SiH2(NMe2)2 adsorbed on hydroxylated monoclinic ZrO2(-111), with 4.5 bridging OH per nm², molecular adsorbate, areal density 0.75 nm⁻²; r2SCAN+rVV10 (remark: a bond of the surface opens); shortest bond from adsorbate N to surface Zr: 2.52 Å; shortest bond from adsorbate H to surface Zr: 1.98 Å; shortest bond from adsorbate Si to surface O: 1.79 Å; largest Si-H bond length change upon adsorption: 0.211 Å; largest Si-N bond length change upon adsorption: 0.154 Å; largest C-N bond length change upon adsorption: 0.024 Å